First-principles data

* gas-phase reaction VO(OiPr)3 → VO(OiPr)2 + OiPr: a collision-limit estimate on PBE0-D3(BJ) (remark: not checked against measurements) log10 k$_{∞}$ (s⁻¹), upper bound, 200 °C -16.6, log10 k$_{∞}$ (s⁻¹), upper bound, 300 °C -9.9, log10 k$_{∞}$ (s⁻¹), upper bound, 400 °C -5.2
* gas-phase reaction Zr(iBu)(OMe)3 → Zr(OMe)3 + iBu: a collision-limit estimate on r²SCAN-D4//PBE0-D3(BJ) (remark: not checked against measurements) log10 k$_{∞}$ (s⁻¹), upper bound, 400 °C 0.0
* gas-phase reaction Pb(NMe2)3 → Pb(NMe2)2 + NMe2: a collision-limit estimate on CCSD(T)//PBE0-D3(BJ) (remark: not checked against measurements; the program warned about an electronic state) log10 k$_{∞}$ (s⁻¹), upper bound, 200 °C 12.4
* the gas-phase reaction In(CF3)3 → In(CF3)2 + CF3: a collision-limit estimate on CCSD(T)//PBE0-D3(BJ) (remark: not checked against measurements) log10 k$_{∞}$ (s⁻¹), upper bound, 200 °C -7.0, log10 k$_{∞}$ (s⁻¹), upper bound, 300 °C -2.3, log10 k$_{∞}$ (s⁻¹), upper bound, 400 °C 0.9
* gas-phase reaction Mg(Me-amd)2 → Mg(Me-amd) + Me-amd, Me-amd: N,N'-dimethylacetamidinato: a collision-limit estimate on r²SCAN-D4//PBE0-D3(BJ) (remark: not checked against measurements) log10 k$_{∞}$ (s⁻¹), upper bound, 200 °C -24.2, log10 k$_{∞}$ (s⁻¹), upper bound, 300 °C -16.3, log10 k$_{∞}$ (s⁻¹), upper bound, 400 °C -10.8
* gas-phase reaction [InMe2F]2 → 2 InMe2F: a collision-limit estimate on ωB97M-V//PBE0-D3(BJ) (remark: not checked against measurements) log10 k$_{∞}$ (s⁻¹), upper bound, 200 °C -2.4, log10 k$_{∞}$ (s⁻¹), upper bound, 300 °C 1.3
* the gas-phase reaction Co(CO)3(NO) → Co(CO)3 + NO: a collision-limit estimate on CCSD(T)//PBE0-D3(BJ) (remark: not checked against measurements; a large T1 diagnostic; the program warned about an electronic state) log10 k$_{∞}$ (s⁻¹), upper bound, 200 °C -8.3, log10 k$_{∞}$ (s⁻¹), upper bound, 300 °C -3.5, log10 k$_{∞}$ (s⁻¹), upper bound, 400 °C -0.2
* the gas-phase reaction CuCp(NH3) → CuCp + NH3: a collision-limit estimate on CCSD(T)//PBE0-D3(BJ) (remark: not checked against measurements) log10 k$_{∞}$ (s⁻¹), upper bound, 200 °C -0.9, log10 k$_{∞}$ (s⁻¹), upper bound, 300 °C 2.2, log10 k$_{∞}$ (s⁻¹), upper bound, 400 °C 4.3
* gas-phase reaction Mn(CF3)(CO)5 → Mn(CF3)(CO)4 + CO: a collision-limit estimate on ωB97M(2)//PBE0-D3(BJ) (remark: not checked against measurements) log10 k$_{∞}$ (s⁻¹), upper bound, 200 °C -0.6, log10 k$_{∞}$ (s⁻¹), upper bound, 300 °C 2.7, log10 k$_{∞}$ (s⁻¹), upper bound, 400 °C 5.0
* gas-phase reaction Re(CF3)(CO)5 → Re(CF3)(CO)4 + CO: a collision-limit estimate on PBE0-D3(BJ) (remark: not checked against measurements) log10 k$_{∞}$ (s⁻¹), upper bound, 200 °C -1.5, log10 k$_{∞}$ (s⁻¹), upper bound, 300 °C 1.9, log10 k$_{∞}$ (s⁻¹), upper bound, 400 °C 4.3
* gas-phase reaction W(CO)5(PH3) → W(CO)4(PH3) + CO: a collision-limit estimate on PBE0-D3(BJ) (remark: not checked against measurements) log10 k$_{∞}$ (s⁻¹), upper bound, 200 °C -4.0, log10 k$_{∞}$ (s⁻¹), upper bound, 300 °C -0.1, log10 k$_{∞}$ (s⁻¹), upper bound, 400 °C 2.7
* gas-phase reaction Zr(SiMe3)(OMe)3 → Zr(OMe)3 + SiMe3: a collision-limit estimate on ωB97M-V//PBE0-D3(BJ) (remark: not checked against measurements) log10 k$_{∞}$ (s⁻¹), upper bound, 400 °C 0.0
* gas-phase reaction Rh(C5Me5)(cod) → Rh(cod) + C5Me5, cod: 1,5-cyclooctadiene: a collision-limit estimate on PBE0-D3(BJ) (remark: not checked against measurements) log10 k$_{∞}$ (s⁻¹), upper bound, 200 °C -20.4, log10 k$_{∞}$ (s⁻¹), upper bound, 300 °C -13.2, log10 k$_{∞}$ (s⁻¹), upper bound, 400 °C -8.2
* the gas-phase reaction Zn(C5Me5)2 → Zn(C5Me5) + C5Me5: a collision-limit estimate on ωB97M(2)//PBE0-D3(BJ) (remark: not checked against measurements) log10 k$_{∞}$ (s⁻¹), upper bound, 200 °C -7.3, log10 k$_{∞}$ (s⁻¹), upper bound, 300 °C -2.6, log10 k$_{∞}$ (s⁻¹), upper bound, 400 °C 0.7
* gas-phase reaction HfMe(OMe)3 → Hf(OMe)3 + Me: a collision-limit estimate on PBE0-D3(BJ) (remark: not checked against measurements) log10 k$_{∞}$ (s⁻¹), upper bound, 200 °C -15.7, log10 k$_{∞}$ (s⁻¹), upper bound, 300 °C -9.7, log10 k$_{∞}$ (s⁻¹), upper bound, 400 °C -5.4
* gas-phase reaction LaCp2(NEtMe) → LaCp2 + NEtMe: a collision-limit estimate on ωB97M(2)//PBE0-D3(BJ) (remark: not checked against measurements) log10 k$_{∞}$ (s⁻¹), upper bound, 200 °C -17.0, log10 k$_{∞}$ (s⁻¹), upper bound, 300 °C -10.5, log10 k$_{∞}$ (s⁻¹), upper bound, 400 °C -5.9
* gas-phase reaction NiCl2(AsH3) → NiCl2 + AsH3: a collision-limit estimate on CCSD(T)//PBE0-D3(BJ) (remark: not checked against measurements; the program warned about an electronic state) log10 k$_{∞}$ (s⁻¹), upper bound, 200 °C 9.2, log10 k$_{∞}$ (s⁻¹), upper bound, 300 °C 10.3, log10 k$_{∞}$ (s⁻¹), upper bound, 400 °C 11.1
* the gas-phase reaction Ru(C5Me5)2 → Ru(C5Me5) + C5Me5: a collision-limit estimate on ωB97M-V//PBE0-D3(BJ) (remark: not checked against measurements) log10 k$_{∞}$ (s⁻¹), upper bound, 200 °C -43.6, log10 k$_{∞}$ (s⁻¹), upper bound, 300 °C -32.2, log10 k$_{∞}$ (s⁻¹), upper bound, 400 °C -24.2